Simulation summary

NbCo4Cu (space group F-43m); GGA-PBEsol; near-Fermi-level density of states (DOS, window half-width ≈ 0.4 eV) 1.251 states/eV per atom; spin polarisation near the Fermi level -45.80 %; highest spin magnetic moment among all atomic sites 0.795 μB
In4Ga3Te6Se (space group P-1), neutral Se self-interstitial, 28-atom supercell, referenced to the pure elements; PET-OMat-S (machine-learned potential); defect formation energy 0.86 eV